| Crystal | Symmetry | Method | Computed electronic band gap [eV] |
|---|---|---|---|
| Al2VO4 (aluminum vanadium oxide) | C2 | HSE | 2.17 |
| Bi2MnSnS6 | C2/m | r2SCAN+rVV10 | 0.85 |
| Y3AlSb4 | P63/mmc | r2SCAN+rVV10 | 0.00 |
| BaOs2O6 (barium osmium oxide) | P4/mmm | r²SCAN | 0.50 |
| SbTe2IO12 | P-1 | HSE | 2.95 |
| MgBe4CN2 | R-3m | HSE | 3.27 |
| TlCuF6 (thallium copper fluoride) | Fm-3m | HSE | 2.34 |
| BaHfWO6 | Pna21 | r²SCAN | 3.13 |
| AsCuTe | Pnma | HSE | 0.00 |
| LiMnF4 | C2/m | r2SCAN+U | 2.11 |
| Ag2PbCdTe4 (silver lead cadmium telluride) | I-4 | r2SCAN+rVV10 | 0.00 |
| Ti-Re compound TiRe | Pm-3m | r²SCAN | 0.00 |
| Y3HfPt4PbBi3 | P-4m2 | r²SCAN | 0.00 |
| NbV2O6 (niobium vanadium oxide) | Pca2_1 | r2SCAN+U | 0.64 |
| BaKO6ReTa | F-43m | HSE | 0.98 |
| BiMoO3 | R3c | HSE | 1.11 |